Simulation summary

Calculations on MgTi4Zn5 (space group P4/mmm) with r2SCAN yield a ΔHf of -0.22 eV per atom.